According to PET-OMAD-S (machine-learned potential), NbSiC2 [R3m] has an E_f of 0.1 eV/atom. At the MACE-MPA-0 (machine-learned potential) level, PdPtSn2 [Pmn21] shows an E_f of -0.5 eV/atom. According to MACE-MPA-0 (machine-learned potential), La2P [I4_1/amd, tetragonal] has an E_f of -1.0 eV/atom. At the HSE level, RhIrLa2 [Fm-3m, cubic] (remark: doubtful: it includes the strain energy of another functional's geometry) shows an E_f of -0.7 eV/atom. At the optB86b-vdW level, Tl2LaAcSe2S2 [P2/m, monoclinic] (remark: doubtful: it includes the strain energy of another functional's geometry) shows an E_f of -1.5 eV/atom. According to HSE, InCuMg [F-43m, cubic] (remark: doubtful: it includes the strain energy of another functional's geometry) has an E_f of -0.1 eV/atom. At the LDA level, stishovite (SiO2) (remark: doubtful: it includes the strain energy of another functional's geometry) shows an E_f of -3.2 eV/atom. Measurements on it find a formation enthalpy of -874.4 kJ/mol (stishovite, 298 K). According to PET-OMAD-S (machine-learned potential), MoZr3Si2 [Cmmm, orthorhombic] has an E_f of -0.6 eV/atom. According to PET-MAD-S 1.6 (machine-learned potential), PtRuMoTi [Pmmm, orthorhombic] has an E_f of -0.4 eV/atom. At the r2SCAN+rVV10 level, ZnNb [P2_1/m, monoclinic] (remark: doubtful: it includes the strain energy of another functional's geometry) shows an E_f of -0.1 eV/atom. At the LDA level, MgHg2SnTe4 [I-4, tetragonal] (remark: doubtful: it includes the strain energy of another functional's geometry) shows an E_f of -0.2 eV/atom. According to GGA-PBEsol, BaIn2 [P6/mmm] has an E_f of -0.4 eV/atom. At the LDA level, MgPdGa [I4mm] shows an E_f of -0.6 eV/atom. At the GGA-PBEsol level, Sc6Ag4AlIn [I4/mmm] shows an E_f of -0.4 eV/atom. At the HSE level, W8SiGe3 [P422, tetragonal] shows an E_f of 0.2 eV/atom. According to PET-MAD-S 1.6 (machine-learned potential), Ga6AsSb5 [Pmm2, orthorhombic] has an E_f of -0.3 eV/atom.